Calculated properties

Sc5Co4Ni [P4/mmm, tetragonal], [100] axis strained uniaxially by +1.6%
functional: HSE06
remark: doubtful: the cells may be in different spin or electronic states, so their differences needn't come from the stated change
volume: 17 Å³/atom

FeRh2Pb [I4/mmm, tetragonal]
functional: PBEsol
theoretical band gap: 0.0 eV

AuGaSSe [R3m, rhombohedral]
functional: optB88-vdW
remark: doubtful: it includes the strain energy of another functional's geometry
formation energy: -0.1 eV/atom

LiCuInAlTe4 [I-4]
functional: HSE06
volume: 30 Å³/atom